First-principles data

According to GFN1-xTB (tight binding), bismuth monotelluride (#216) has an energy relative to the P-3m1 structure of 820.2 meV/atom. At the MACE-MPA-0 (machine-learned potential) level, ordered Mg$_{0.5}$Hg$_{0.5}$S (#160) shows a shear modulus (Hill average) of 16.76 GPa, a Young's modulus (Hill average) of 45.47 GPa, an elastic constant C11 of 83.77 GPa, an elastic constant C12 of 42.99 GPa, an elastic constant C13 of 34.86 GPa and an elastic constant C33 of 83.57 GPa.